DFT results

According to harmonic transition-state theory on rev-vdW-DF2, the reaction Ir(CH2CHCHCH2)(Cp)* → Ir(Cp)* + CH2CHCHCH2* on Ir(211) precovered with 1.6 (Cp) per nm² (surface cell area 1.82 nm²) (remark: this method missed its lab check on clean surfaces' barriers; the barrier may be too high, as the path starts above the reactants' lowest state; may be too fast, as any rise to the separated fragments isn't counted) has a log10 of the forward rate constant in s⁻¹ (200 °C) of 4.5, a log10 of the forward rate constant in s⁻¹ (300 °C) of 5.9, a log10 of the forward rate constant in s⁻¹ (400 °C) of 6.9 and a log10 of the reaction probability per collision from the gas (300 °C, if the layer doesn't block it) of 0.0.

At the harmonic transition-state theory on rev-vdW-DF2 level, the reaction Ru(cymene)(tmm)* → Ru(tmm)* + cymene* on Ru(0001) precovered with 7.5 NH per nm² (1.59 nm² cell, cymene: p-cymene, tmm: trimethylenemethane) (remark: this method missed its lab check on clean surfaces' barriers; the layer has a lower arrangement that the search missed; the path may rise further; only an estimate, as no saddle converged; may be too fast, as any rise to the separated fragments isn't counted) shows a log10 of the forward rate constant in s⁻¹ (200 °C) of 4.5, a log10 of the forward rate constant in s⁻¹ (300 °C) of 5.9, a log10 of the forward rate constant in s⁻¹ (400 °C) of 6.9 and a log10 of the reaction probability per collision from the gas (300 °C, if the layer doesn't block it) of -4.4.

According to harmonic transition-state theory on r²SCAN+rVV10//rev-vdW-DF2, the reaction Rh(acac)(cod)* → Rh(cod)* + acac* on Rh(111) precovered with 23.5 B per nm² (1.57 nm² cell, acac: acetylacetonate, cod: 1,5-cyclooctadiene) (remark: the same calculation in rev-vdW-DF2 missed its lab check on clean surfaces' barriers; the surface itself rearranges; an adsorbed state may be short-lived; the layer has a lower arrangement that the search missed; the barrier may be far too high, as the path may not begin at the reactant's lowest pose; the saddle has no imaginary mode on a rigid slab; the search may have missed a lower arrangement of the layer; DFT didn't follow the whole path; the saddle is mainly another motion than the bond's breaking; the slab's lower magnetic state isn't used; may be too fast, as any rise to the separated fragments isn't counted) has a log10 of the forward rate constant in s⁻¹ (200 °C) of 7.4, a log10 of the forward rate constant in s⁻¹ (300 °C) of 8.4 and a log10 of the forward rate constant in s⁻¹ (400 °C) of 9.1.

At the harmonic transition-state theory on r²SCAN+rVV10//rev-vdW-DF2 level, bond scission in Mo(C6H6)(CO)3* to give Mo(CO)3* and C6H6* on Mo(110) with a pre-existing NH adlayer of density 9.1 nm⁻² (surface cell area 1.75 nm²) (remark: the same calculation in rev-vdW-DF2 missed its lab check on clean surfaces' barriers; the layer rearranges into a lower form than its reference; counts from the reactant's rearranged layer; the top may be too high, as its layer is in a higher form than the reactant's; only an estimate, as no saddle converged; may be too fast, as any rise to the separated fragments isn't counted) shows a log10 of the forward rate constant in s⁻¹ (200 °C) of -10.0, a log10 of the forward rate constant in s⁻¹ (300 °C) of -5.7 and a log10 of the forward rate constant in s⁻¹ (400 °C) of -2.6.